Simulation summary

Pb<sub>4</sub>Cd<sub>2</sub>Se<sub>3</sub>S<sub>3</sub> (space group C2) by LDA (remark: doubtful: it includes the strain energy of another functional's geometry) -> enthalpy of mixing ΔH<sub>mix</sub> from the Immm end members Pb<sub>2</sub>CdS<sub>3</sub> and Pb<sub>2</sub>CdSe<sub>3</sub> 6.336 meV per atom